Calculated properties

Crystal, Space group, Case, Method, Result
rhombohedral Ni₃Co₂, R3̄m, -, PET-OMat-S (machine-learned potential), mean atomic volume 10.8 Å³/atom
Au2SnSb, R3m, "(11-20) surface, 10.3 Å film", DFT-HSE06, work function 4.43 eV
rhombohedral ZrHf₂N₂, R3m, "(112̄0) surface, film thickness 9.6 Å", HSE12s, work function 3.42 eV
orthorhombic Na₂KP, Pmmn, "(010) surface, film thickness 9.6 Å", DFT-HSE06, ionization potential (IP) 2.88 eV